First-principles data

formula; symmetry; case; method; result
Br6 Ge1 Pb2; R-3m; -; r²SCAN+rVV10; theoretical Eg (direct) 2.345 eV
C16H24Cl2N2O4; P-1; +2% biaxial strain in the (001) plane, other dimensions held; PET-OMAD-S+D3(BJ) (machine-learned potential); "strain energy per atom 0.534 meV/atom; avg. in-plane stress (+ = tension) 0.490 GPa"